Computed values

Random vacancies on the Zr sublattice of ZrN in Fm-3m, #225 (2.9 per 100 lattice sites, or 6% of the Zr sites) was studied in GGA-PBEsol, where its shortest Zr–Zr distance equals 3.05 angstrom, its shortest Zr–N distance equals 2.13 angstrom and its shortest N–N distance equals 3.01 angstrom. Within HISS, a W(Hf) center in ordered Hf0.5Zr0.5O2 in Pc, #7 (net spin 3 μB at charge -1 and 2 μB at charge -2) (remark: one charge is never the lowest (negative U); from an extrapolated curve; such barriers missed their lab check, and real ones can be far lower) is found to have a classical activation energy for electron capture at charge -1, from the CC diagram of 0.07 eV and a nonradiative electron capture barrier in the Marcus approximation, charge state -1 before capture of 0.08 eV. polar orthorhombic (Pca21) HfO2 with Ti on 3.12% of the cation sites (stress-free, one quasi-random Hf31TiO64 cell, single domain, axis 1 the long one and 3 along the polarization as counted from fluorite) was studied in GGA-PBEsol (remark: not checked against measurements), where its stiffness tensor element c11 equals 380 GPa, its stiffness tensor element c22 equals 396 GPa, its stiffness tensor element c33 equals 387 GPa, its stiffness tensor element c23 equals 128 GPa, its stiffness tensor element c13 equals 112 GPa and its stiffness tensor element c12 equals 146 GPa. Within PBEsol ΔSCF on r2SCAN+rVV10 geometries, a C atom (in C6H19AlN3; bonded to 3 H and N; C-N 1.44 Å; one of 4 alike) of reacted Al(NMe2)3 (turned into C6H19AlN3 (with H from the slab, on O)) on (101) surface of α-cristobalite SiO2 with a single-silanol density of 4.9 nm⁻² (coverage 0.61 per nm²) (remark: not checked against measurements; other products may be lower) is found to have a ΔEB(C 1s) relative to C bonded to 3 H and N in Al(NMe2)3(g) of 0.11 eV.